Within RPBE on rescaled r2SCAN geometries, the Cu-O pair (Cu on Ru's site and interstitial O) in Ru (P63/mmc) (96-site supercell, 1.80 Å apart, sharing no host neighbours, O beside 3 Ru) (remark: not checked against measurements; the interaction reaches far, so further shells and periodic images may matter) is found to have a pair binding energy (positive when binding is favorable) of 0.445 eV.